First-principles data

Formula	Space group	System	observed	Method	Result
thallium magnesium chloride Tl$_{2}$MgCl$_{2}$	R$\bar{3}$m	-	-	rev-vdW-DF2	calculated density 6.03 g/cc; decomposition energy ΔE$_{d}$ (compound minus competing phases) 108 meV per atom; DOS at the Fermi level 0.42 per eV per atom
wurtzite BP	-	-	BP (F-43m): cohesive energy 984 kJ/mol, or 5.1 eV per atom (heats of formation); BP (sphalerite, F-43m): density 2.97 g/cm³ (theoretical (X-ray) density)	DFT (r2SCAN)	calculated density 2.97 g/cc; decomposition energy ΔE$_{d}$ (compound minus competing phases) 14 meV per atom; E$_{coh}$ 5.26 eV per atom
Re2B	P-3m1	-	-	r²SCANh	calculated density 17.78 g/cc
CsHS	P4mm	-	-	DFT (r2SCAN)	calculated density 3.43 g/cc; decomposition energy ΔE$_{d}$ (compound minus competing phases) 18 meV per atom; E$_{coh}$ 2.91 eV per atom
lithium chromium sulfide LiCrS$_{2}$	I4$_{1}$/amd	-	LiCrS2 (ordered NiAs type, P-3m1): density 3.26 g/cm³ (X-ray density, X-ray diffraction)	r²SCAN+rVV10	calculated density 3.32 g/cc; decomposition energy ΔE$_{d}$ (compound minus competing phases) 126 meV per atom; E$_{coh}$ 4.06 eV per atom
HfNiBe intermetallic	P$\bar{6}$m2	-	-	DFT (LDA)	calculated density 10.58 g/cc; DOS at the Fermi level 0.70 per eV per atom
calcium nickel phosphide CaNi$_{2}$P$_{4}$	I4/mmm	-	-	DFT (r2SCAN)	calculated density 4.09 g/cc; decomposition energy ΔE$_{d}$ (compound minus competing phases) 40 meV per atom; E$_{coh}$ 4.25 eV per atom; DOS at the Fermi level 0.25 per eV per atom
Li$_{2}$TeO$_{4}$	C2/m	-	Li2TeO4 (tetragonal, distorted inverse spinel, P4122): density 4.48 g/cm³ (measured density)	DFT (r2SCAN)	calculated density 4.41 g/cc; E$_{coh}$ 4.04 eV per atom
Ti5ON4	I4/m	-	-	DFT-PBEsol	calculated density 5.53 g/cc; DOS at the Fermi level 0.36 per eV per atom
TiRuSn intermetallic	F$\bar{4}$3m	-	-	DFT-PBE	calculated density 7.50 g/cc; decomposition energy ΔE$_{d}$ (compound minus competing phases) 298 meV per atom; E$_{coh}$ 5.27 eV per atom; DOS at the Fermi level 1.99 per eV per atom
1T-ZrS$_{2}$	-	-	density 3.82 g/cm³ (hexagonal, 298 K), cohesive energy 5.98 eV per atom (heats of formation)	r²SCAN+rVV10	calculated density 3.76 g/cc; decomposition energy ΔE$_{d}$ (compound minus competing phases) -55 meV per atom; E$_{coh}$ 5.82 eV per atom
α-ZnCl$_{2}$	-	-	density 2.91 g/cm³ (α); ZnCl2 (phase not stated): cohesive energy 789.14 kJ/mol (atomisation enthalpy at 298 K)	r²SCAN+rVV10	calculated density 3.14 g/cc; decomposition energy ΔE$_{d}$ (compound minus competing phases) -737 meV per atom; E$_{coh}$ 2.86 eV per atom
calcium beryllium aluminum silicide CaBeAl$_{2}$Si	I4mm	-	-	DFT (r2SCAN)	calculated density 2.52 g/cc; decomposition energy ΔE$_{d}$ (compound minus competing phases) -1 meV per atom; DOS at the Fermi level 0.22 per eV per atom
ZnAl2S4	R3m	-	ZnAl2S4 (wurtzite, P63mc): density 2.65 g/cm³ (experimental density)	r²SCAN+rVV10	calculated density 3.03 g/cc; E$_{coh}$ 4.16 eV per atom
elpasolite Rb2KGaF6	Fm-3m	-	-	DFT (r2SCAN)	calculated density 3.85 g/cc; decomposition energy ΔE$_{d}$ (compound minus competing phases) -17 meV per atom; E$_{coh}$ 4.11 eV per atom
BaNiIn$_{2}$ intermetallic	Cmcm	-	-	DFT (r2SCAN)	calculated density 6.58 g/cc; decomposition energy ΔE$_{d}$ (compound minus competing phases) 145 meV per atom
ReTcZn intermetallic	P$\bar{3}$m1	NSP calculation	-	DFT (r2SCAN)	calculated density 13.44 g/cc; E$_{coh}$ 5.12 eV per atom; DOS at the Fermi level 0.561 per eV per atom
sodium mercury thallium antimonide Na$_{4}$HgTlSb	R3m	-	-	DFT-PBE	calculated density 5.02 g/cc; decomposition energy ΔE$_{d}$ (compound minus competing phases) 45 meV per atom; E$_{coh}$ 1.60 eV per atom; DOS at the Fermi level 0.34 per eV per atom
double perovskite Cs$_{2}$BiCuBr$_{6}$	-	-	-	DFT (r2SCAN)	calculated density 5.01 g/cc; decomposition energy ΔE$_{d}$ (compound minus competing phases) 19 meV per atom; E$_{coh}$ 2.82 eV per atom
NaMg4AlP4	P-3m1	-	-	LAK	calculated density 2.24 g/cc
sodium hafnium fluoride Na$_{2}$HfF$_{6}$	P$\bar{3}$1m	-	-	DFT-PBEsol	calculated density 4.46 g/cc
CsYO2	P63mc	-	-	DFT (r2SCAN)	calculated density 5.67 g/cc; E$_{coh}$ 5.48 eV per atom
zirconium lead carbide Zr$_{2}$Pb$_{2}$C	P$\bar{3}$m1	-	-	r²SCAN+rVV10	calculated density 9.15 g/cc; decomposition energy ΔE$_{d}$ (compound minus competing phases) 149 meV per atom; E$_{coh}$ 5.68 eV per atom; DOS at the Fermi level 0.72 per eV per atom
Ca$_{2}$SbO$_{3}$(OH)$_{3}$	P6$_{3}$cm	-	-	DFT (r2SCAN)	calculated density 3.51 g/cc; decomposition energy ΔE$_{d}$ (compound minus competing phases) 38 meV per atom; E$_{coh}$ 4.58 eV per atom